First-principles data

Formula & Space group & System & Theory & Remark & Result \\
\hline
CdCu2SiSe2Te2 & Fmm2 & Ag(Cu) center, 6.25% Ag-doped & hybrid DFT (HSE06) & - & lattice parameter along the a axis 8.395 Å; lattice parameter b 8.523 Å; c-axis length 11.46 Å; mean dopant-site bond length (CN = 4) 2.688 Å; relative change in mean atomic volume 0.753 % \\
CoTiSi4(11-20) & R-3m & 3.6 Å thin film & DFT-PBEsol & - & calculated band gap 0.0 eV \\
AlCu3Ag2 & - & (001)-oriented film, film thickness ~13 Å, plane indexed on the ordered lattice & PBEsol+SOC & - & WF 4.8 eV \\
Rh4Mn4ZrHf3Ge4 & P-43m & - & DFT (r2SCAN) & - & cell volume per atom 14 Å³ per atom \\
SnPb5Te6 & P2/m & Te(Pb)^{×} center (site 2 of 3), 24-atom supercell & hybrid DFT (HSE06) & - & calculated HOMO-LUMO energy gap ΔE_HL 0.000 eV \\
Mo2TiZrSi4 & Pmm2 & - & optB88-vdW & - & density of states N(E) averaged over approximately E_F ± 0.4 eV 0.728 states/eV per atom \\
AlZn2Te4 & P-42m & Cd(Al) center, 1 out of 4 & DFT (r2SCAN) & - & lattice parameter along the a axis 6.068 Å; c-axis length 5.819 Å; mean dopant-site bond length (CN = 4) 2.796 Å; relative change in mean atomic volume 0.766 % \\
Ni2Pd2GeSi & P4mm & Si(Pd)^{×} center (next to 4 Ge, 4 Ni, 4 Pd and 1 Si), 24-atom supercell & hybrid DFT (HSE06) & - & density of states N(E) averaged over approximately E_F ± 0.4 eV 0.251 states/eV per atom \\
AlPd2Zr2Sb & I-42d & - & DFT (r2SCAN) & doubtful & electron band mass 0.62 mₑ \\
NiCuMg2Ge2(010) & Ibam & 12.3 Å thin film & MACE-MPA-0 (machine-learned potential) & - & surface energy σ 0.7 J m-2 \\
Ga2AuPt & P-3m1 & Ag(Au) center, 1 out of 9 & DFT (r2SCAN) & - & substitutional energy 0.6 eV \\
AgNCO & R-3 & Co(Ag) center, 16.7% Co-doped & hybrid DFT (HSE06) & - & c-axis length 5.653 Å; mean dopant-site bond length (CN = 2) 1.987 Å; relative change in mean atomic volume -4.711 % \\
TiHf9N4 & P1 & two solute atoms far from each other & DFT (r2SCAN) & - & lattice parameter along the a axis 7.598 Å; lattice parameter b 8.101 Å; c-axis length 8.191 Å; minimum distance between the two titanium atoms 5.090 Å \\
HgAg2GeSSe3(010) & Cm & 16.6 Å thin film & DFT-PBEsol & - & calculated min. direct gap 0.509 eV \\
TiNb12Al3 & Pmmm & neutral Al-on-Nb antisite (site 4 of 5), 32-atom cell, from the pure elements & PET-OMat-S (machine-learned potential) & - & defect formation enthalpy ΔH_f -0.2 eV \\
Sn3Si4C3 & Cm & - & hybrid DFT (HSE06) & - & density of states N(E) averaged over approximately E_F ± 0.4 eV 0.149 states/eV per atom \\
MoNbTa2Te8 & Imm2 & P(Te) center (site 4 of 4), 3.12% P-doped & r2SCAN+rVV10 & doubtful: the cells may differ in a second way, such as a distortion that only some of them made, so their differences needn't come from the stated change & density of states N(E) averaged over approximately E_F ± 0.4 eV 0.558 states/eV per atom \\
LiYPo2 & R-3m & (11-20) surface, 13.1 Å film & TASK & - & E_vac − E_CBM 2.8 eV \\
InAlSb2 & Amm2 & - & DFT-PBEsol & doubtful: the cell and its end members may not have kept one structure & mixing energy relative to InSb and AlSb in the Cmcm structure 35.27 meV atom⁻¹ \\
MoWS2Te2 & P2_1/m & Bi(Mo) center, 1 out of 4 & rVV10 & - & density of states N(E) averaged over approximately E_F ± 0.4 eV 0.426 states/eV per atom \\
Pt3S2Se2Te2 & Cm & - & DFT-PBEsol & - & density of states N(E) averaged over approximately E_F ± 0.2 eV 0.301 states/eV per atom; Voigt–Reuss–Hill shear modulus 37.16 GPa; polycrystalline Young's modulus (Hill) 92.64 GPa; Hill-averaged Poisson ratio 0.246; v_L (polycrystal) 3.405 km/s; aggregate shear-wave velocity V_S 1.975 km/s \\
Al3IrCa3Si2(10-10) & P-62m & 17.8 Å thin film & rVV10 & - & calculated band gap 0.0 eV \\
BGe5N8 & P1 & two solute atoms near each other & r2SCAN+D3(BJ)-ATM & doubtful: the reference from which the result counts may be unsound & E(pair) − E(isolated defects) -0.011 eV \\
Sc6RuGe2 & P-62m & - & PET-MAD-S 1.6 (machine-learned potential) & - & compression modulus 77 GPa \\